Task: estimate the DFT-PBEsol result for the (1 0 0) tetragonal Cs₂SbOF₅ surface (space group I4mm) (6.3 Å film).
Answer: ionisation energy 6.10 eV